DFT results

formula & system & functional & remark & mean length of the stretching bonds [Å] \\
\hline
Si(100)-(2×1) with coadsorbed NH$_2$ and H (one pair per dimer, all NH$_2$ along one edge of the dimer row) & band of the Si-N stretch of NH bonded to Mo and Si (mixed with the Mo-N stretch of NH bonded to Mo and Si; motion of the slab's own bonds; one mode per cell) at the reacting site after the step N-H* + MoO2Cl2 → N-MoO2Cl* + HCl, in-plane cell area of 1.2 nm² & rev-vdW-DF2 & the product may have lower forms & 1.786 \\
α-cristobalite SiO2(101) with 4.9 single silanols per nm² & band of the O-H stretch of hydrogen-bonded OH bonded to Si (the higher in wavenumber of 2 such; one mode per cell) at the reacting site after the step Hf-O-H* + SiCl4 → Hf-O-SiCl3* + HCl (earlier: HfCl4 binds at O-H and loses Cl as HCl, then H2O replaces the grafted group's Cl with OH, releasing HCl (three times)), 1.6 nm² cell & rev-vdW-DF2 & the product may have lower forms & 0.989 \\